{"compound": "interstitial Cl in amorphous In-Ga-Zn oxide (In:Ga:Zn = 1:4:1)", "system": "Fermi level at the conduction band minimum, against ½Cl2", "method": "HISS", "remark": "a learned potential made the glass; not checked against measurements", "standard deviation over sites of the formation energy (charge -1) [eV]": 0.44}
{"compound": "interstitial H in amorphous InGaZnO4 of low density (4.75 g/cm³)", "system": "Fermi level at the conduction band minimum, against ½H2", "method": "DD-PBE0", "remark": "a learned potential made the glass; not checked against measurements; some of its traps are shallow in r2SCAN, and may ionise in a larger cell", "standard deviation over sites of the formation energy (charge -1) [eV]": 0.37}
{"compound": "fluorine interstitial (F_i) in a-In-Ga-Zn-O with In:Ga:Zn = 1:1:4", "system": "electron chemical potential at the CBM, ½F₂ as the reservoir", "method": "DFT-HSE06", "remark": "a learned potential made the glass; not checked against measurements", "standard deviation over sites of the formation energy (charge -1) [eV]": 0.19}
{"compound": "nitrogen incorporated in place of oxygen in the amorphous In₂O₃ network", "system": "EF = CBM, chemical-potential references ½N₂, ½O₂", "method": "DD-PBE0", "remark": "a learned potential made the glass; not checked against measurements, and a related check on crystals missed; a single hole may be bound too weakly", "standard deviation over sites of the formation energy (charge 0) [eV]": 0.28}
{"compound": "one F atom replacing one O atom in amorphous In-Zn oxide (In:Zn atomic ratio 2:1)", "system": "EF = CBM, chemical-potential references ½F₂, ½O₂", "method": "DD-PBE0", "remark": "a learned potential made the glass; not checked against measurements; some sites trap no further electrons", "standard deviation over sites of the formation energy (charge +1) [eV]": 0.29}
{"compound": "V_O in a-Ga-Zn-O (Ga:Zn = 2:1)", "system": "electron chemical potential at the CBM, ½O₂ as the reservoir", "method": "DFT-r2SCAN", "remark": "a learned potential made the glass; not checked against measurements", "standard deviation over sites of the formation energy (charge +2) [eV]": 0.68, "standard deviation over sites of the formation energy (charge 0) [eV]": 0.32}
{"compound": "one H sitting in an O vacancy of amorphous In-Zn oxide having In:Zn = 5:1", "system": "EF = CBM, chemical-potential references ½O₂, ½H₂", "method": "HSE06 (relaxed in HSE06)", "remark": "a learned potential made the glass; not checked against measurements", "standard deviation over sites of the formation energy (charge +1) [eV]": 0.31}
{"compound": "one N atom replacing one O atom in amorphous In-Ga oxide (In:Ga atomic ratio 2:1)", "system": "EF = CBM, chemical-potential references ½N₂, ½O₂", "method": "HSE06 (relaxed in HSE06)", "remark": "a learned potential made the glass; not checked against measurements, and a related check on crystals missed", "standard deviation over sites of the formation energy (charge +1) [eV]": 0.54, "standard deviation over sites of the formation energy (charge 0) [eV]": 0.15, "standard deviation over sites of the formation energy (charge -1) [eV]": 0.24}
{"compound": "hydrogen interstitial (H_i) in a-In-Ga-Zn-O with In:Ga:Zn = 2:1:3", "system": "electron chemical potential at the CBM, ½H₂ as the reservoir", "method": "HISS", "remark": "a learned potential made the glass; not checked against measurements; some of its traps are shallow in r2SCAN, and may ionise in a larger cell", "standard deviation over sites of the formation energy (charge -1) [eV]": 0.40}
{"compound": "oxygen vacancy in amorphous In–Ga–Zn–O (In:Ga:Zn = 2:3:1)", "system": "electron chemical potential at the CBM, ½O₂ as the reservoir", "method": "DFT-r2SCAN", "remark": "a learned potential made the glass; not checked against measurements", "standard deviation over sites of the formation energy (charge +2) [eV]": 0.77}
{"compound": "V_O in a-In-Zn-O (In:Zn = 1:3)", "system": "electron chemical potential at the CBM, ½O₂ as the reservoir", "method": "HSE06 (relaxed in HSE06)", "remark": "a learned potential made the glass; not checked against measurements", "standard deviation over sites of the formation energy (charge +2) [eV]": 0.63}
{"compound": "hydrogen interstitial (H_i) in a-In-Ga-Zn-O with In:Ga:Zn = 3:1:2", "system": "electron chemical potential at the CBM, ½H₂ as the reservoir", "method": "HSE06 (relaxed in HSE06)", "remark": "a learned potential made the glass; not checked against measurements", "standard deviation over sites of the formation energy (charge +1) [eV]": 0.21, "standard deviation over sites of the formation energy (charge -1, counting only the hydride at -1) [eV]": 0.32}